formula, space group, theory, result
B1 scandium nitride, -, r2SCAN, G_Hill 168.6 GPa; Hill-averaged Young's modulus 400.8 GPa; elastic constant C11 421.8 GPa; elastic constant C12 110.8 GPa; elastic constant C44 177.9 GPa
AlIn2N3, P-3m1, PBE, lowest Γ-point phonon frequency excluding acoustic modes (imaginary reported as negative) 107.7 1/cm